* Si(nPr)Cl3 adsorbed on β-Si3N4(0001) with 6.0 NH2 and 6.0 NH per nm², not dissociated, surface concentration 0.67E14 cm-2: HSE06-D3//r2SCAN+rVV10 (remark: not checked against measurements) E_ads (negative for stable adsorption) -0.64 eV